Calculated properties

Compound & Space group & Functional & Remark & Result \\
\hline
Mn2Ge & P-62m, hexagonal & r²SCAN & - & energy of formation -0.18 eV per atom \\
Cs2PrSbSe & C2/m & GGA-PBE & 4f moments left out & net moment 0.00 μB per atom \\